Computed values

With ωB97M(2)//ωB97M-V, we obtain for the gas-phase reaction CH2ICHO → CH2CO + HI (remark: the same calculation in ωB97M-V missed its lab check on main-group barriers) an activation enthalpy at 298 K (one step) of 235.0 kJ/mol.
Calculations on the addition channel of the gas-phase MoO2Br2 + HCl reaction leading to MoO(OH)Br2Cl with PBE0-D3(BJ)//ωB97X-D3(BJ) (remark: not checked against measurements; part of the path wasn't followed, so the barrier may be higher) yield an activation enthalpy at 298 K (from separated reactants, singlet path) of 49.9 kJ/mol.
Calculations on the ligand-exchange pathway from SiH(CH3)3 + Si2H6 to SiH2(CH3)2 + CH3SiH2SiH3 in the gas phase with ωB97M-V//ωB97X-D3(BJ) (remark: not checked against measurements) yield an activation enthalpy at 298 K (from separated reactants, singlet path) of 289.4 kJ/mol.
Calculations on the gas-phase reaction TaEtF4 → TaHF4 + C2H4 with CCSD(T)//PBE0-D3(BJ) (remark: not checked against measurements) yield an activation enthalpy at 298 K (one step) of 142.5 kJ/mol.
Calculations on the ligand-exchange pathway from AlH(CH3)2 + SiH2I2 to Al(CH3)2I + SiH3I in the gas phase with ωB97M-V//ωB97X-D3(BJ) (remark: not checked against measurements) yield an activation enthalpy at 298 K (from separated reactants, singlet path) of -0.9 kJ/mol.
Calculations on the gas-phase reaction P(NEtMe)3 + H2O → P(NEtMe)2(OH) + HNEtMe with r2SCAN-D4//PBE0-D3(BJ) (remark: not checked against measurements; the barrier from the reactants' complex may be much higher) yield an activation enthalpy at 298 K (one step, from separated reactants) of 111.3 kJ/mol.
With PW6B95-D3(BJ)//ωB97X-D3(BJ), we obtain for the oxidative addition Pt(CH3)2(CO)(g) + NH3(g) → PtH(CH3)2(NH2)(CO)(g) (remark: the same calculation in ωB97M-V missed its lab check on activation energies) an activation enthalpy at 298 K (from separated reactants, singlet path) of 104.9 kJ/mol.
Calculations on the gas-phase protolysis Ir(C2H4)2Cp + HI → Ir(C2H4)2I + CpH with PW6B95-D3(BJ)//ωB97X-D3(BJ) (remark: the same calculation in ωB97M-V missed its lab check on activation energies) yield an activation enthalpy at 298 K (from separated reactants, singlet path) of 91.2 kJ/mol.
Calculations on the gas-phase reaction WOBr4 + H2 → W(O)HBr3 + HBr with ωB97M(2)//PBE0-D3(BJ) (remark: not checked against measurements) yield an activation enthalpy at 298 K (one step, from separated reactants) of 108.1 kJ/mol.
With PW6B95-D3(BJ)//ωB97X-D3(BJ), we obtain for the gas-phase reaction MoO2Br2 + cyclo[NHSiH2NHSiH2] → MoO(cyclo[NSiH2NHSiH2])(OH)Br2 (second reactant: a molecular model of a silazane ring of two Si; surface modeled: silicon nitride) (remark: not checked against measurements; a structure keeps a stray imaginary mode) an activation enthalpy at 298 K (from separated reactants, singlet path) of 91.5 kJ/mol.
Calculations on the gas-phase reaction Mo(acac)3 → Mo(acac)2(CH3) + CH3C(O)CHCO (acac: acetylacetonate) with optB88-vdW//PBE0-D3(BJ) (remark: the same calculation in ωB97M-V missed its lab check on main-group barriers; the saddle lies below the separated products; a bond opens before this saddle, over an unknown barrier) yield an activation enthalpy at 298 K (one step) of 220.4 kJ/mol.
Calculations on the gas-phase reaction SiH3(nPr) → SiH2 + C3H8 with r2SCAN-D4//PBE0-D3(BJ) (remark: the same calculation in ωB97M-V missed its lab check) yield an activation enthalpy at 298 K (one step) of 271.9 kJ/mol.
Calculations on the gas-phase reaction RuCp2 + C6H5OH → Ru(OC6H5)Cp + CpH (second reactant: a molecular model of a phenolic hydroxyl; surface modeled: an oxidised carbon mask, or a resist) with PW6B95-D3(BJ)//ωB97X-D3(BJ) (remark: not checked against measurements; the saddle lies below the separated products) yield an activation enthalpy at 298 K (from separated reactants, singlet path) of 188.3 kJ/mol.
With ωB97M-V//PBE0-D3(BJ), we obtain for the gas-phase reaction Ga(NEtMe)3 + HF → GaF(NEtMe)2 + HNEtMe (remark: not checked against measurements; the reactants first form a complex; the barrier from the reactants' complex may be much higher) an activation enthalpy at 298 K (one step, from separated reactants) of -47.3 kJ/mol, a Gibbs energy of activation at 298 K and 1 bar (one step, from separated reactants) of -3 kJ/mol, a Gibbs energy of activation at 500 K and 1 bar (one step, from separated reactants) of 29 kJ/mol and a Gibbs energy of activation at 700 K and 1 bar (one step, from separated reactants) of 62 kJ/mol.
With CCSD(T)//PBE0-D3(BJ), we obtain for the gas-phase reaction HfCp2Cl2 + HF → HfCpFCl2 + CpH (remark: not checked against measurements; the barrier from the reactants' complex may be much higher) an activation enthalpy at 298 K (one step, from separated reactants) of 93.0 kJ/mol.
With PBE0-D3(BJ)//ωB97X-D3(BJ), we obtain for the oxidative addition RuCl2(CO)2(g) + HCl(g) → RuHCl3(CO)2(g) (remark: the same calculation in ωB97M-V missed its lab check on activation energies) an activation enthalpy at 298 K (from separated reactants, singlet path) of 66.4 kJ/mol.
With r2SCAN-D4//PBE0-D3(BJ), we obtain for the gas-phase reaction B(OtBu)3 + HF → BF(OtBu)2 + tBuOH (remark: not checked against measurements; the barrier from the reactants' complex may be much higher) an activation enthalpy at 298 K (one step, from separated reactants) of 53.9 kJ/mol.
Calculations on the gas-phase reaction Ir(acac)(cod) → Ir(CH3)(cod) + CH3C(O)CHCO (acac: acetylacetonate, cod: 1,5-cyclooctadiene) with PBE0-D3(BJ) (remark: the same calculation in ωB97M-V missed its lab check on main-group barriers; the saddle lies below the separated products; a bond opens before this saddle, over an unknown barrier) yield an activation enthalpy at 298 K (one step) of 171.2 kJ/mol and an activation entropy at 298 K and 1 bar (one step) of -10 J/(mol K).
Calculations on the gas-phase reaction Hf(MeCp)2(CH3)2 + SiH3NHSiH3 → Hf(N(SiH3)2)(MeCp)(CH3)2 + MeCpH (second reactant: a molecular model of an imide bridge; surface modeled: silicon nitride; MeCpH: 1-methylcyclopentadiene) with r2SCAN-D4//ωB97X-D3(BJ) (remark: not checked against measurements) yield an activation enthalpy at 298 K (from separated reactants, singlet path) of 110.5 kJ/mol.
With ωB97M-V//ωB97X-D3(BJ), we obtain for the gas-phase silylation ZnCl2 + Si2H6 → Zn(SiH3)Cl + SiH3Cl (remark: not checked against measurements) an activation enthalpy at 298 K (from separated reactants, singlet path) of 116.2 kJ/mol.
Calculations on the gas-phase reaction Mo(OMe)6 + H2O → Mo(OH)(OMe)5 + MeOH with PBE0-D3(BJ) (remark: not checked against measurements; the barrier from the reactants' complex may be much higher) yield an activation enthalpy at 298 K (one step, from separated reactants) of 58.5 kJ/mol and an activation entropy at 298 K and 1 bar (one step, from separated reactants) of -178 J/(mol K).
With PBE0-D3(BJ), we obtain for the gas-phase reaction Ga(vinyl)3 → GaH(vinyl)2 + C2H2 (remark: not checked against measurements) an activation enthalpy at 298 K (one step) of 221.7 kJ/mol and an activation entropy at 298 K and 1 bar (one step) of 9 J/(mol K).
With ωB97M(2)//PBE0-D3(BJ), we obtain for the gas-phase reaction W(NEtMe)6 + H2O → W(NEtMe)5(OH) + HNEtMe (remark: not checked against measurements; the barrier from the reactants' complex may be much higher) an activation enthalpy at 298 K (one step, from separated reactants) of 186.2 kJ/mol.
With ωB97M(2)//PBE0-D3(BJ), we obtain for the gas-phase reaction CoI2 + SiH4 → CoHI + SiH3I (remark: not checked against measurements; the saddle lies below the separated products; spin-orbit coupling is treated only roughly; oxidative addition wasn't searched) an activation enthalpy at 298 K (one step, from separated reactants) of 85.5 kJ/mol.
With PBE0-D3(BJ), we obtain for the gas-phase reaction Mo(N(CH3)2)4 → MoH(N(CH3)2)3 + CH3NCH2 (remark: the same calculation in ωB97M-V missed its lab check on main-group barriers; the saddle lies below the separated products; the products need a change of spin) an activation enthalpy at 298 K (one step) of 120.5 kJ/mol and an activation entropy at 298 K and 1 bar (one step) of 6 J/(mol K).
With ωB97M-V//PBE0-D3(BJ), we obtain for the gas-phase reaction RuF3 + SiH4 → RuHF2 + SiH3F (remark: not checked against measurements; the reactants first form a complex; oxidative addition wasn't searched) an activation enthalpy at 298 K (one step, from separated reactants) of -35.4 kJ/mol, a Gibbs energy of activation at 298 K and 1 bar (one step, from separated reactants) of 6 kJ/mol, a Gibbs energy of activation at 500 K and 1 bar (one step, from separated reactants) of 35 kJ/mol and a Gibbs energy of activation at 700 K and 1 bar (one step, from separated reactants) of 64 kJ/mol.
Calculations on the gas-phase reaction ZnCl(NHEt) → ZnHCl + HN=CHMe with PBE0-D3(BJ) (remark: not checked against measurements) yield an activation enthalpy at 298 K (one step) of 167.9 kJ/mol and an activation entropy at 298 K and 1 bar (one step) of -12 J/(mol K).
Calculations on the gas-phase reaction Rh(Me-amd)(CO)2 + SiH4 → RhH(Me-amd)(SiH3)(CO)2 (Me-amd: N,N'-dimethylacetamidinate) with PW6B95-D3(BJ)//ωB97X-D3(BJ) (remark: the same calculation in ωB97M-V missed its lab check on activation energies) yield an activation enthalpy at 298 K (from separated reactants, singlet path) of 47.9 kJ/mol.
Calculations on the gas-phase reaction Al(CH3)3 + HCl → Al(CH3)2Cl + CH4 with r2SCAN-D4//ωB97X-D3(BJ) (remark: the same calculation in ωB97M-V missed its lab check on activation energies) yield an activation enthalpy at 298 K (from separated reactants, singlet path) of -22.9 kJ/mol.
With r2SCAN-D4//PBE0-D3(BJ), we obtain for the gas-phase reaction Pb(NEtMe)2 → Pb(NHMe)(NEtMe) + C2H4 (remark: not checked against measurements) an activation enthalpy at 298 K (one step) of 232.7 kJ/mol.
Calculations on the gas-phase reaction Si(nPr)(NMe2)3 → SiH(NMe2)3 + propene with ωB97M-V//PBE0-D3(BJ) (remark: not checked against measurements) yield an activation enthalpy at 298 K (one step) of 336.8 kJ/mol, a Gibbs energy of activation at 298 K and 1 bar (one step) of 343 kJ/mol, a Gibbs energy of activation at 500 K and 1 bar (one step) of 346 kJ/mol and a Gibbs energy of activation at 700 K and 1 bar (one step) of 348 kJ/mol.
Calculations on the gas-phase reaction TaBr5 + HF → TaFBr4 + HBr with r2SCAN-D4//PBE0-D3(BJ) (remark: not checked against measurements; the reactants first form a complex; the barrier from the reactants' complex may be much higher) yield an activation enthalpy at 298 K (one step, from separated reactants) of -13.7 kJ/mol.